First-principles data

A technetium atom occupying an aluminum lattice site (Tc_Al) in α-aluminium oxide (#167) (charge +2, spin 1, about C1 symmetry, nucleus: Al with 6 O at 1.84 to 1.96 Å, 3.32 Å from the atom with the most spin) was studied in DD-PBE0 on HSE06 geometries (remark: the isotropic part lacks core polarization), where its isotropic component of the aluminum-27 hyperfine interaction equals 6.47 MHz and its ²⁷Al dipolar hyperfine coupling b (A∥ = a_iso + 2b) equals 1.05 MHz.

Within hybrid DFT (HSE06), the vacancy-gallium pair (Vac_Al–Ga_Al) in aluminum nitride (AlN) (charge -1, spin 1, about C1 symmetry, nucleus: Al with 4 N at 1.87 to 1.89 Å, 1.87 Å from the atom with the most spin) (remark: the isotropic part lacks core polarization) is found to have an isotropic component of the aluminum-27 hyperfine interaction of -14.0 MHz and a ²⁷Al dipolar hyperfine coupling b (A∥ = a_iso + 2b) of 0.58 MHz.